{"formula": "Cs2BaCd2Se4", "sg": "C2/m", "case": "(010) surface, 8.9 Å film", "xc": "HSE06", "calculated energy gap [eV]": 1.96}
{"formula": "Ta3Ti3Ge4", "sg": "C2, no. 5", "case": "neutral v(Ti) center (site 1 of 2), 30-atom supercell", "xc": "r²SCAN+SOC", "near-Fermi-level density of states (DOS, window half-width ≈ 0.4 eV) [states/eV per atom]": 0.458}
{"formula": "Sn3CoIr2Sc3", "sg": "P-62m, no. 189", "case": "neutral v(Sn) center, 27-atom supercell, referenced to the pure elements", "xc": "PBEsol", "defect formation enthalpy ΔHf [eV]": 3.02}
{"formula": "La2Zr2O7", "sg": "Fd-3m", "case": "Sb substituting for Zr, 1 in 8", "xc": "PBEsol", "net spin magnetization integrated over the cell [μB]": 1, "maximum atom-resolved spin moment [μB]": 0.193}
{"formula": "ZnRu5Ta4", "sg": "P4/mmm, no. 123", "case": "(110) surface, 4.5 Å slab", "xc": "LDA", "vacuum work function [eV]": 4.55}
{"formula": "Bi4As2S3", "sg": "P-3m1, no. 164", "xc": "r2SCAN", "calculated largest Eg near the Fermi energy [eV]": 0.800, "calculated energy separation between the highest filled and lowest empty states [eV]": 0.800}
{"formula": "Mg2Ge", "sg": "P-62m, no. 189", "xc": "MACE-MPA-0 (machine-learned potential)", "enthalpy of formation [eV per atom]": -0.20, "expt.": "Mg2Ge (Fm-3m): formation enthalpy = -115 kJ/mol"}
{"formula": "Zr3NiIrPdAl3", "sg": "P-6", "xc": "PET-OMat-S (machine-learned potential)", "enthalpy of formation [eV per atom]": -0.79}
{"formula": "Cd2SrGe2", "sg": "I4/mmm, no. 139", "case": "(100) surface, 8.9 Å slab", "xc": "PBEsol", "near-Fermi-level density of states (DOS, window half-width ≈ 0.2 eV) [states/eV per atom]": 0.448}
{"formula": "AlLa3MgS7", "sg": "P6_3, no. 173", "case": "P(S) center (site 3 of 3), site fraction 1/14", "xc": "PET-OMat-S (machine-learned potential)", "ΔE_sub [eV]": 2.73}
{"formula": "ZrNi2Ge2", "sg": "I4/mmm, no. 139", "case": "(100) surface, 7.6 Å slab", "xc": "r2SCAN", "calculated energy gap [eV]": 0.00}
{"formula": "Cu2NbZr3", "sg": "P4/mmm, no. 123", "case": "W(Nb) center, site fraction 1/4", "xc": "PBEsol", "near-Fermi-level density of states (DOS, window half-width ≈ 0.4 eV) [states/eV per atom]": 1.094}
{"formula": "B20 AlPt", "xc": "HSE06", "volume [Å3/atom]": 14.5}
{"formula": "K2NiF4", "sg": "I4/mmm", "case": "(001) surface, 19.4 Å film", "xc": "PBEsol", "remark": "not the ground state", "ionization potential [eV]": 3.75}
{"formula": "Ta2WTi2C5", "sg": "R3m, no. 160", "case": "neutral Ti(W) center, 40-atom supercell, referenced to the pure elements", "xc": "PBEsol", "defect formation enthalpy ΔHf [eV]": -2.52}
{"formula": "CdO", "sg": "P6_3/mmc, no. 194", "case": "(0001) surface, 9.5 Å slab", "xc": "PBEsol", "ionization potential [eV]": 5.38}